At the RPA, on RPBE's structures level, a Mg1 N4 Ti3(201) slab in Cmmm (sites: 1) shows a ΔE_F* (RPA) of -1.20 eV. According to RPA, on RPBE's structures, an Al8 B1 C5(0001) slab in R-3m (sites: 1) has a ΔE_F* (RPA) of -0.27 eV. According to RPA, on RPBE's structures, a Hf2 Hg1 Ni2(010) slab in Cmmm (sites: 1) has a ΔE_F* (RPA) of -1.97 eV. At the RPA, on RPBE's structures level, the (0001) surface of ScHf2N3 in P-3m1 (sites: 1) shows a ΔE_F* (RPA) of -3.64 eV.